formula, theory, mixing energy relative to Si and Sn in the Fd3̄m structure [meV atom⁻¹]
zinc-blende SnSi, PET-MAD-S 1.6 (machine-learned potential), 161.8